Simulation summary

Pt5AlGe (P4/mmm, no. 123) / LDA / volume 15 Å³ per atom
BaYCu2Pb2 (P-3m1, no. 164) / HSE12s / calculated band gap 0.0 eV
SnS2 (R-3m) / vdW-DF (remark: doubtful) / hole mass (harmonic mean over directions) 0.587 m_e
Al4BP5 (I-4m2) / HSE06 / calculated smallest direct gap 1.818 eV
MnZnGa4O8 (F-43m, no. 216), +2% equibiaxial strain in (111) / HSE03 / calculated band gap 2.4 eV
CdSn3Se4 (R-3m, no. 166) / PBEsol / volume 25 Å³ per atom
W2FeB2 (P4/mbm), +1.5% uniaxial strain along [001] / PBEsol / mean transverse strain -0.529 %
CuBiTe2 (I-42d, no. 122) / r2SCAN / volume 34 Å³ per atom
CsGeO6Cl (P312, no. 149), -0.8% axial strain in the [11-20] direction / r²SCAN+D3(BJ) / mean electron effective mass 0.72 electron masses
SbNiF6 (R-3, no. 148), at 1.5 GPa / SevenNet-l3i5 (machine-learned potential) / volume 14 Å³ per atom
SrAg2Te2 (C2/c, no. 15) / HISS / longitudinal speed of sound in a polycrystal 2.889 km/s / transverse speed of sound in a polycrystal 1.431 km/s / elastic Debye temperature 151.1 K
HfTi3Co2Au2 (Cm) / MS2 / density of states within about 0.4 eV of the Fermi level 0.787 states/eV per atom
Pd3Ga7 (Im-3m, no. 229) / HSE06 (remark: doubtful: it includes the strain energy of another functional's geometry) / formation energy -0.5 eV per atom
Rb2Ni2ZnO4 (C2/c, no. 15) / PBE+U / net magnetic moment 0.0 μB per atom
CuNb (Pm-3m, no. 221) / r2SCAN / volume 15 Å³ per atom
Mg2La3AlO8 (Amm2, no. 38) / r2SCAN / density 5.692 g/cm³ / mean distance to the nearest neighbour 1.986 Å / lattice constant a 5.505 Å / lattice constant b 5.474 Å / lattice constant c 12.01 Å / mean distance from the Al site to its 5 nearest neighbours 2.099 Å
MnFe3Ni12 (P4/mmm, no. 123), -0.5% axial strain in the [110] direction / PBEsol / volume 11 Å³ per atom
LaCdPb (P6_3mc, no. 186) / r2SCAN / volume 29 Å³ per atom
Co3Ni (Pmmn) / PBEsol / lattice constant a 3.967 Å / lattice constant b 4.919 Å / lattice constant c 4.252 Å / density 9.424 g/cm³ / mean distance to the nearest neighbour 2.434 Å
indium(I) selenide (P-3m1, no. 164) / PBEsol / density of states within about 0.2 eV of the Fermi level 0.308 states/eV per atom / mean Fermi velocity 9.036 10⁵ m/s / energy relative to the Pnnm structure -63.01 meV/atom
CuGeF6 (P3, no. 143) / r2SCAN / formation energy -2.2 eV per atom
BaMg2Hg3O6 (C2/m, no. 12) / PBEsol / hole mass (harmonic mean over directions) 2.514 m_e
BaCaAsH (P6_3mc, no. 186) / HLE17 (remark: doubtful) / hole mass (harmonic mean over directions) 1.861 m_e
CMn2 (P-3m1, no. 164) / PBEsol / density of states within about 0.2 eV of the Fermi level 0.997 states/eV per atom / mean Fermi velocity 2.339 10⁵ m/s / spin polarisation near the Fermi level 37.87 % / shear modulus (Hill average) 90.85 GPa / Young's modulus (Hill average) 236.1 GPa / elastic constant C11 356.8 GPa